formula	space group	system	method	result
La₁₁O₂₄Y₅	C2, monoclinic	-	r²SCAN	Frohlich constant for electrons 2.24; electron-polaron binding energy E_b 153 meV; effective mass of the electron polaron 1.0 mₑ; hole Fröhlich parameter α_h 3.61; E_b (hole polaron) 252 meV; hole effective mass including the polaron correction 3.9 mₑ
Mg2ZrO4	C2/m	at 600 K	r²SCAN	median free path of the heat carriers 31 nm; median phonon group velocity (heat-carrying modes) 4.2 km s⁻¹; τ_median of heat-conducting phonons 6.2 ps
As₂NiZr₂	P6₃/mmc, hexagonal	-	HSE06 with spin–orbit coupling	undoped electrical conductivity over relaxation time along the a axis at 300 K 130 ×10¹⁸ per Ω m s; undoped electrical conductivity over relaxation time along the a axis at 600 K 130 ×10¹⁸ per Ω m s; undoped electrical conductivity over relaxation time along the a axis at 900 K 130 ×10¹⁸ per Ω m s; undoped electrical conductivity over relaxation time along the c axis at 300 K 130 ×10¹⁸ per Ω m s; undoped electrical conductivity over relaxation time along the c axis at 600 K 130 ×10¹⁸ per Ω m s; undoped electrical conductivity over relaxation time along the c axis at 900 K 140 ×10¹⁸ per Ω m s
rock salt CaSe	-	p-type transport	HSE06 with spin–orbit coupling	Seebeck coefficient at 600 K and a carrier concentration of 1e+18 cm⁻³ 572 uV/K; Seebeck coefficient at 600 K and a carrier concentration of 1e+19 cm⁻³ 374 uV/K; Seebeck coefficient at 600 K and a carrier concentration of 1e+20 cm⁻³ 187 uV/K; Seebeck coefficient at 600 K and a carrier concentration of 1e+21 cm⁻³ 65 uV/K